formula, case, theory, remark, forward intrinsic coercive field (maximum-slope estimate from the switching path) [MV/cm], "Ec (intrinsic, max. path slope, backward) [MV/cm]"
polar orthorhombic (Pca21) Hf0.5Zr0.5O2 with In on 3.12% of the cation sites and Ta on 3.12% of the cation sites, "stress-free, one quasi-random Hf15Zr15InTaO64 cell, uniform polarization reversal with oxygen crossing the cation planes, through Pbcm", r2SCAN meta-GGA, the same calculation in r2SCAN+rVV10 missed its lab check; real films switch at far lower fields, 16.6, 16.7
polar orthorhombic (Pca21) Hf0.5Zr0.5O2 with La on 6.25% of the cation sites and compensating vacancies on 1.56% of the O sites, "(001) film at +1% biaxial strain, one quasi-random Hf15Zr15La2O63 cell, uniform polarization reversal with the polar and spacer layers swapping roles", r2SCAN+rVV10, this method missed its lab check; real films switch at far lower fields, 11.6, 10.4
polar orthorhombic (Pca21) Hf0.5Zr0.5O2 with Y on 3.12% of the cation sites and Ta on 3.12% of the cation sites, "zero stress, single Hf15Zr15YTaO64 SQS, homogeneous polarization switching via the tetragonal phase", DFT-LDA, the same calculation in r2SCAN+rVV10 missed its lab check; real films switch at far lower fields, 13.9, 13.9
"AlN (wurtzite), Gd content 16.7% of cation sites", "ε = -1% (biaxial), (0001) film, Al40Gd8N48 SQS supercell, collective wurtzite-to-wurtzite inversion via the layered-hexagonal geometry", GGA-PBEsol, the same calculation in r2SCAN+rVV10 missed its lab check; real films switch at far lower fields, 37.3, 36.4
polar orthorhombic (Pca21) HfO2 with Lu on 12.5% of the cation sites and Ta on 12.5% of the cation sites, "stress-free, single Hf24Lu4Ta4O64 special quasirandom structure, collective polarization reversal through the Pbcm intermediate with oxygen crossing the cation planes", r2SCAN meta-GGA, the same calculation in r2SCAN+rVV10 missed its lab check; real films switch at far lower fields, 18.7, 19.2
wurtzite Al0.75Sc0.25N with Ga on 8.33% of the cation sites, "stress-free, one quasi-random Al32Sc12Ga4N48 cell, uniform polarization reversal through the layered hexagonal structure", DFT-LDA, the same calculation in r2SCAN+rVV10 missed its lab check; real films switch at far lower fields, 15.1, 14.4
"Pca2₁ Hf0.5Zr0.5O2 with 3.12% Mg on cation sites, compensated by vacancies on 1.56% of O sites", "(111) epitaxial film, biaxial strain of +1%, alloy modelled by one Zr16Hf15MgO63 SQS, spatially uniform switching via a tetragonal structure", GGA-PBEsol, the same calculation in r2SCAN+rVV10 missed its lab check; the tetragonal structure is distorted; real films switch at far lower fields, 11.1, 10.5
wurtzite GaN with Sc on 16.7% of the cation sites, "(0001) film at +1% biaxial strain, one quasi-random Ga40Sc8N48 cell, uniform polarization reversal through the layered hexagonal structure", GGA-PBEsol, the same calculation in r2SCAN+rVV10 missed its lab check; real films switch at far lower fields, 29.7, 29.9
polar orthorhombic (Pca21) ZrO2 with Y on 6.25% of the cation sites and Nb on 6.25% of the cation sites, "(001) film at -2% biaxial strain, one quasi-random Zr28Y2Nb2O64 cell, uniform polarization reversal with the polar and spacer layers swapping roles", GGA-PBEsol, the same calculation in r2SCAN+rVV10 missed its lab check; real films switch at far lower fields, 9.0, 9.8
"o-HfO2 (Pca2₁, polar)", "biaxial strain 0% in the (001) film plane, domain-wall-free switching along the path that swaps polar and spacer layers", GGA-PBEsol, the same calculation in r2SCAN+rVV10 missed its lab check; real films switch at far lower fields, 18.7, 19.2
polar orthorhombic (Pca21) ZrO2 with Ge on 3.12% of the cation sites and uncompensated vacancies on 3.12% of the O sites, "stress-free, one quasi-random Zr31GeO62 cell, uniform polarization reversal through the tetragonal structure", DFT-LDA, the same calculation in r2SCAN+rVV10 missed its lab check; real films switch at far lower fields, 9.4, 10.4
"Pca2₁ HfO2 with 6.25% Mg on cation sites, compensated by vacancies on 3.12% of O sites", "zero external stress, one special quasi-random Hf30Mg2O62 cell, domain-wall-free switching with interchange of the spacer and polar layers", r2SCAN+rVV10, this method missed its lab check; another path to the same state is lower; real films switch at far lower fields, 19.8, 17.1